DFT results

According to r2SCAN, Rh₂Sn₆Ge (P3̄m1) has a mean atomic volume of 24.5 Å^3/atom.
According to r2SCAN, Li₂Mn₂GaTe₅ (C2) has a total magnetic moment per atom of 0.90 μ_B/atom.
According to r²SCAN+rVV10, MoTcBr7 (R-3m) has an E_form of -0.43 eV atom⁻¹.
At the AFQMC on cohesion (against r²SCAN+rVV10) level, ZrSn₂O₄ (I4/mmm) shows an AFQMC correction to the cohesive energy of -0.13 eV atom⁻¹.
At the PBEsol level, a (022̄1) slab of Y₂Fe₃Ru (R3̄m) shows a work function φ of 3.45 eV.
According to r2SCAN, Mn₃NiCu₂ (P4₂/mmc) has a mean atomic volume of 12.5 Å^3/atom.
According to r2SCAN, Sc2Ta3Ir5 (P21/m) has a total magnetic moment per atom of 0.00 μ_B/atom.
At the r2SCAN level, Y₂ZnGeO₆ (Pca2₁) shows a theoretical VBM–CBM gap of 3.33 eV.